DFT results

- Mg2Cd4S3Se3 (P3m1), neutral Se vacancy (next to 1 Cd and 3 Mg), 48-atom cell: M06-SX theoretical largest eigenvalue gap in the neighborhood of the Fermi level 1.879 eV, theoretical E_LUMO − E_HOMO 1.879 eV
- LaRh2GaGe (I4mm, tetragonal), substitutional Zn on the Ga site, 1 in 5: r²SCAN unit-cell parameter a 4.253 Å, c-axis lattice parameter 10.37 Å, average nearest-neighbor distance at the 5-coordinate dopant site 2.545 Å, relative change in mean atomic volume -0.161 %
- ZnGa2Po2Te2 (C2, monoclinic): SCAN0 theoretical bandgap energy 1.38 eV
- Ba2SrCl6 (P-62m, hexagonal), substitutional I on the Cl site (12-fold site), 1 in 36: DD-RSH-CAM theoretical largest eigenvalue gap in the neighborhood of the Fermi level 6.461 eV, theoretical E_LUMO − E_HOMO 6.461 eV
- B5SbAs4 (R3m): r²SCAN theoretical bandgap energy 0.82 eV
- Zr3Mo3N4 (R32, rhombohedral), neutral vacancy on the N sublattice (site 2 of 2), 40-atom cell: r²SCAN electronic DOS in a window of about ±0.4 eV centered on the Fermi energy 0.476 states/eV per atom
- YAu3Ga2 (C2/m, monoclinic): MACE-MPA-0 (machine-learned potential) lowest ω_opt(Γ) (< 0 if imaginary) 36.88 1/cm
- MgCd2Zn3S6 (10-10) (P31m, trigonal), 11.7 Å film: MGGAC E_vac − E_CBM 3.47 eV
- MnAuO3 (P21/m), (100) surface, 8.9 Å film: HISS (remark: not the ground state) ionization energy 8.88 eV
- ScAuIn (P-62m, hexagonal), neutral vacancy on the Au sublattice (next to 3 In and 6 Sc), 27-atom cell, from the pure elements: optB88-vdW (remark: doubtful: it includes the strain energy of another functional's geometry) energy of formation 2.00 eV
- CaLaFeSnO6 (Pc), N substituting for O (site 6 of 6), 1 in 24: r²SCAN (remark: not the ground state) unit-cell parameter a 5.534 Å, b 5.654 Å, c-axis lattice parameter 9.625 Å, average nearest-neighbor distance at the 2-coordinate dopant site 1.971 Å, relative change in mean atomic volume -0.285 %
- TaWMo (100) (Fmm2, orthorhombic), 7.9 Å film: r2SCAN+rVV10 work function 4.18 eV
- Al6PAsSb4 (P1, triclinic), neutral native P interstitial, 48-atom cell: DD-r2SCANH theoretical largest eigenvalue gap in the neighborhood of the Fermi level 1.269 eV, theoretical E_LUMO − E_HOMO 1.269 eV, cell spin magnetic moment 1 Bohr magnetons, highest spin moment of any atom 0.293 Bohr magnetons
- ordered Al0.5Ga0.5 (R-3m, rhombohedral), neutral vacancy on the Al sublattice, under -1.5% of biaxial strain in the (0001) plane ({111} on the underlying cubic axes), 32-atom cell: HSE (remark: doubtful) electronic DOS in a window of about ±0.4 eV centered on the Fermi energy 0.294 states/eV per atom
- ordered HfSSe0.75Te0.25 (P3m1, trigonal), substitutional As on the S site (site 1 of 4), 1 in 12: vdW-DF3-opt1 electronic DOS in a window of about ±0.4 eV centered on the Fermi energy 0.210 states/eV per atom
- MgFe4Sn6 (I-42m), (001) surface, 9.5 Å film: HISS electronic DOS in a window of about ±0.2 eV centered on the Fermi energy 0.244 states/eV per atom, highest spin moment of any atom 3.002 Bohr magnetons
- ScHf3N4 (Pm-3m, cubic), neutral vacancy on the Hf sublattice, 32-atom cell, from the pure elements: r2SCAN+D3(BJ) (remark: doubtful) energy of formation 2.79 eV
- Zr3TaSe8 (R-3m), sheet, 1 layer: mBEEF work function 5.27 eV
- LaMnSbO6 (P312), (11-20) surface, 10.2 Å film: HISS theoretical bandgap energy 3.95 eV
- Cs2RbAg3As2 (R-3m): GGA-PBEsol c33 42.39 GPa, c44 7.00 GPa, highest Gamma-point phonon wavenumber of the calculated cell 233.8 1/cm, excess enthalpy over a mechanical mixture of R-3m Cs3Ag3As2 and R-3m Rb3Ag3As2 19.99 meV atom⁻¹, Poisson's ratio (Voigt–Reuss–Hill average) 0.367, longitudinal sound speed in the polycrystalline material 2.359 km/s
- Sr2HfAlO6 (Fm-3m, cubic): vdW-DF electronic DOS in a window of about ±0.4 eV centered on the Fermi energy 0.499 states/eV per atom
- CoPS (Pmn21, orthorhombic): mBEEF directionally averaged hole effective mass (harmonic mean) 0.386 m_0
- Nb4Cu3 (Cmmm, orthorhombic): WC electronic DOS in a window of about ±0.4 eV centered on the Fermi energy 0.911 states/eV per atom
- Au12Ge (Im-3), Cu substituting for Au, 1 in 24: r2SCAN+rVV10+SOC electronic DOS in a window of about ±0.4 eV centered on the Fermi energy 0.350 states/eV per atom
- Co5Pd3 (P3m1), (11-20) surface, 3.9 Å film: HSE (remark: doubtful: the run may have ended in a false, metastable or unconverged electronic or spin state) electronic DOS in a window of about ±0.2 eV centered on the Fermi energy 0.234 states/eV per atom, near-EF spin polarization 13.55 %, highest spin moment of any atom 2.253 Bohr magnetons
- ordered In0.75Ga0.25Se0.75S0.25 (Pm, monoclinic), 2D slab, 1 layer: TM (remark: doubtful) E_vac − E_CBM 4.09 eV
- Rh2InP (Pmmn, orthorhombic): r²SCAN unit-cell parameter a 3.553 Å, b 5.627 Å, c-axis lattice parameter 6.541 Å
- Gd2Pd4Si3Ge (Amm2): HSE formation energy from the elements -1.02 eV/atom
- Ti2GaN, thin (11-20)-oriented layer, about 9 Å thick (on the ordered crystal's own axes): LDA work function 3.03 eV
- Mg3Zn2 (Immm), (100) surface, 6.6 Å film: HSE work function 3.90 eV
- ordered InP0.5Sb0.5 (001) (P21/m, monoclinic), 10.8 Å film: LDA work function 4.35 eV
- WMo2STeSe4 (Cm): r2SCAN+rVV10 average bond length from Se to its 3 closest atoms 2.535 Å, average bond length from Te to its 3 closest atoms 2.708 Å